Calculated properties

At the r²SCAN+rVV10 level, SiH4 adsorbed on Si(100)-(2×1), with one Cl on each dimer atom (1.18 nm² cell) (remark: not checked against measurements) shows an adsorption energy for molecular (undissociated) adsorption, negative if favourable of -0.13 eV. At the r²SCAN ΔSCF on r²SCAN+rVV10 geometries level, a surface O atom (bonded to 2 Si, and to Mg of the adsorbate; 1.7 Å below the adsorbate-free surface's top heavy atom) beside the adsorbed product of the step O-Mg(C5H5)* + H2O → O-Mg(OH)* + CpH (earlier: MgCp2 binds at O-H and loses Cp as CpH) on (101) surface of α-cristobalite SiO₂ with a single-silanol density of 4.9 nm⁻² (coverage 0.61 per nm²) (remark: its lab check passed, but had no case like this; the product may have lower forms) shows an EB(O 1s) (adsorbate-free surface E_vac = 0, calibrated to one experimental line) of 538.80 eV, an O 1s chemical shift referenced to the substrate's own O 1s line of 0.82 eV, an initial-state O 1s chemical shift referenced to the substrate signal of 0.86 eV and an O 1s core-level shift from the substrate line (final-state part only) of -0.04 eV. At the r²SCAN level, an O atom (bonded to 1 Ga and 2 Zn; 3.00 Å from the defect) at an O vacancy holding one H (charge +1; as H on metal; the missing O was bonded to 1 In, 1 Ga and 1 Zn; nearest metals Ga at 1.8 Å, Zn at 2.1 Å, In at 2.4 Å, Zn at 3.0 Å and Ga at 3.5 Å) in glassy InGaZnO₄ (remark: not checked against measurements; a learned potential made the glass; includes a lasting rearrangement of the glass; without the cell's charged background, about 0.2 eV higher per unit of positive charge; with the core hole its sign may differ) shows an initial-state O 1s core-level shift (CLS) from the mean O binding energy in the defect-free film of -0.22 eV and an O 1s BE shift (initial state only, same atom, defective minus pristine) of 0.23 eV. According to r²SCAN+rVV10, single Pd atom on unsupported graphene with a six-carbon pore, one hexagon in size, whose 6 pore-edge atoms are substituted by N (where it lands) (remark: this method missed its lab check) has an absolute out-of-plane displacement from the sheet mid-plane of 0.00 Å. At the GGA-PBEsol level, a single Rh adatom at an A-type step on Rh(111) with 50% Ni in the edge row, at every other site (remark: the same calculation in r2SCAN+rVV10 missed its lab check on metal adatoms; the added element's arrangement is assumed) shows an energy change on adsorbing a free atom at the step's foot (negative if bound) of -6.179 eV. According to GGA-PBEsol, Ru (P6₃/mmc, hexagonal) (remark: not checked against measurements) has a Ru Frenkel defect formation energy per pair, non-interacting limit of 11.68 eV. According to r²SCAN + one-dimensional multiphonon theory with HSE06 coupling, Tc substituting for Hf in m-HfO₂ (net spin 2 μB at charge -1 and 1 μB at charge -2) (remark: such values missed their lab check badly, and real capture can be far faster) has a direct multiphonon electron capture cross-section at 300 K, charge state -1 of 1.4e-17 cm². According to transition-state theory on ωB97M-V//r²SCAN+rVV10, the reaction N-H* + MoO2Cl2 → N-MoO2Cl* + HCl at a full inhibitor layer of CF3COOH (bound by CF3COOH + NH2* → C2O2F3* + NH3; 3.4 per nm²) on amorphous Si₃N₄ with 4.3 NH₂ and 4.3 NH per 100 Å² of surface (1.16 nm² cell, gas at 10 Pa) (remark: not checked against measurements; its edge-sharing tetrahedra may be unusually reactive; one patch of a glass that a learned potential made; the slab has a lower form; with estimated vibrations) has a log10 of the net rate per site in s⁻¹ at 250 °C, ignoring competing reactions of -6.3, a log10 of the net rate per site in s⁻¹ at 400 °C, ignoring competing reactions of -5.0 and a log10 of the net rate per site in s⁻¹ at 550 °C, ignoring competing reactions of -4.2. At the PBE0-D3(BJ)/SMD//B3LYP-D4 level, acidic In–O hydrolysis (cluster: In(OH)₂(H₂O)-OIn(OH)₂(H₂O), model for: In₂O₃, etchant: aq. H₃O⁺) (3 further explicit waters, etchant at 1 mol/L, hydrolysis) (remark: this method missed its lab check; includes the metal's uptake of water; the metal may hold too few waters; forms with a further bridge, which can be much lower, were left out) shows a G(reactant complex) − G(separated reactants) at 25 °C of -72.2 kJ mol⁻¹, an activation free energy ΔG‡ for breaking the In-O bond at 25 °C (referenced to infinitely separated reactants) of -27.6 kJ mol⁻¹ and a ΔG of the product complex vs. separated reactants (25 °C) of -51.2 kJ mol⁻¹. According to optB88-vdW//PBE0-D3(BJ), the gas-phase reaction Zn(N(CH3)2)(C2H5) → ZnH(N(CH3)2) + C2H4 (remark: not checked against measurements) has a reaction enthalpy at 298 K of 94.2 kJ mol⁻¹. At the r²SCAN on r²SCAN+rVV10 geometries level, an N atom (bonded to H, C and N, and to Ni of the surface) of intact adsorbed benzotriazole on pristine NiSi(010) in the Pnma setting with b as the smallest lattice parameter (coverage 0.89 per nm²) (remark: the thin slab distorts; the surface is metastable, as it has a lower form) shows a ground-state Bader charge of N of -0.85 e, a QTAIM charge of N in the presence of the core hole, including the hole's charge of -0.97 e and a change in adsorbate Bader electron population from the ground state to the core-hole state (overestimates electron transfer) of 0.61. According to rev-vdW-DF2, *BH₂I → *BHI + *H over Mo(111) (remark: this method missed its lab check; the path may rise further; only an estimate, as no saddle converged; a reactant or product has no intact minimum; further bonds break past the saddle) has a transition-state energy referenced to the vapor-phase reactant of -0.60 eV. According to rev-vdW-DF2//r²SCAN+rVV10, rearranged OH-terminated amorphous Al₂O₃ after adsorption of 3.6 HCl/nm² (1.11 nm² cell) (remark: a rebuilt layer, which a real surface needn't reach; one patch of a glass that a learned potential made) has a change in the vacuum level from the unmodified surface, with potentials aligned deep in the slab of 1.83 eV. According to GGA-PBEsol, the Σ5 (310)[001] symmetric tilt coincidence-site-lattice boundary in CsCl-type RuAl with Ti occupying the Al site (one solute atom per 0.84 nm²) (remark: not checked against measurements) has a Rice-Wang change in work of separation per solute atom, solute at its most stable site on either fracture surface (negative if embrittling) of -0.03 eV. According to RPBE, Al migration by the vacancy mechanism in fcc Ir (Fm-3m) (path: the lowest for long-range travel, on Ir's site, paired with a vacancy of Ir) (remark: the same calculation in PBEsol missed its lab check) has an activation volume for migration (positive when the barrier increases with pressure) of 2.5 Å^3, a lowest slope of migration energy vs. tensile biaxial strain in the (111) plane among hop orientations of -139 meV/%, a maximum ∂Em/∂ε_biax over orientations, (111) plane, tensile strain positive of -55 meV/%, a minimum strain derivative of the migration barrier over orientations, uniaxial stress along [100] (tensile strain positive) of -132 meV/% and a maximum strain derivative of the migration barrier over orientations, uniaxial stress along [100] (tensile strain positive) of 31 meV/%. According to transition-state theory on rev-vdW-DF2//r²SCAN+rVV10, the reaction [C2H5S]* + Ru(EtCp)2 → EtCp* + [C2H5S]Ru(EtCp) (Ru(EtCp)2 = bis(ethylcyclopentadienyl)ruthenium) at a full inhibitor layer of ethanethiol (bound by EtSH → C2H5S* + ½ H2; 6.1 per nm²), less one molecule per cell, on bare Cu(111) slab (1.48 nm² cell, gas at 10 Pa) (remark: not checked against measurements; a lower path may exist; from a constrained structure, not a true saddle; with estimated vibrations) has a log10 of the net rate per site in s⁻¹ at 150 °C, ignoring competing reactions of -41.5, a log10 of the net rate per site in s⁻¹ at 250 °C, ignoring competing reactions of -33.7 and a log10 of the net rate per site in s⁻¹ at 350 °C, ignoring competing reactions of -28.3. At the B3LYP-D4/C-PCM level, the second transition state in the aqueous cleavage of the Si-O bond of Si(OSiH3)2(NH2)-OSiH3 (a cluster model of silicon oxynitride) by HF with H3O⁺ (3 further explicit waters, etchant at 1 mol/L, its parts already together, associative path; at this point: Si-O forms) shows a distance between the central Si and the leaving O of 1.741 Å, an imaginary-mode frequency νi (magnitude) of 68 cm-1, a Si-O distance (forming bond) of 2.943 Å and a bond angle between the attacking and departing groups of 86 °. According to rev-vdW-DF2, Ti(CH3)Cp adsorbed on Si-terminated C49-TiSi2(021) (axes a < c < b) (remark: this method missed its lab check) has a formation energy E_f with respect to solid titanium and gaseous CH₄ and H₂ of 3.85 eV. At the GGA-PBEsol level, interstitial hydrogen in a monoclinic HfO₂(001) stack between TaN(001) electrodes (3.3 Å inside the electrode from interface 1, 7.5×10¹³ per cm²) (remark: one site in one model; unstable Bader basins) shows a QTAIM atomic charge of H of -0.48 e. According to RPBE on rescaled rev-vdW-DF2 geometries, Sn substituting for one Co atom at a depth of 4.3 Å in Co/Si-terminated CoSi(100) (remark: the same calculation in rev-vdW-DF2 missed its lab check on pure metals; the clean slab may be magnetic) has a substitution energy (Sn taken from solid α-Sn, Co returned to ferromagnetic solid Co) of 4.73 eV. At the ωB97M(2)//PBE0-D3(BJ) level, the gas-phase reaction CrO2Cl2 → CrOCl2 + O (remark: not checked against measurements; far from the other functionals) shows a bond dissociation enthalpy at 298 K of 504.9 kJ mol⁻¹. At the PBEsol on r²SCAN geometries level, the Cu interstitial in WN (Pm3̄m, cubic) (remark: not checked against measurements) shows a dissolution energy of Cu, referenced to bulk Cu of 2.38 eV. According to r²SCAN on r²SCAN+rVV10 geometries, one He atom in trigonally bonded (sp²) a-BN (at one cell's lowest site, centred 2.9 Å from the nearest atom of the undisturbed glass, closest contact He to B 2.90 Å) (remark: not checked against measurements; the glass is a bond-switching model) has a dissolution energy (referenced to the free gas, negative if favorable) of 0.01 eV. According to ωB97M-V//ωB97X-D3(BJ), the gas-phase ion-pair formation e⁻ + Fe(CO)3(SMe2) → Fe(CO)3⁻ + Me2S⁺ + e⁻ (remark: not checked against measurements; a ground state's spin is unsure) has a thermochemical onset at 0 K of 8.42 eV. At the r²SCAN+rVV10 level, a Pca2_1 ZrO₂ (101) slab in vacuum (8 cation layers) (polar axis c, at +1.5% biaxial strain, bare) (remark: not checked against measurements; it may have no barrier to the lower form; only metastable) shows a mid-film polar off-centering as a proportion of bulk, measured along the bulk off-centering direction of 43 %, an in-plane polar displacement of cations relative to anions at the film centre (magnitude) of 0.122 Å and a polar displacement of cations relative to anions at the film center, toward the positive surface of 0.048 Å.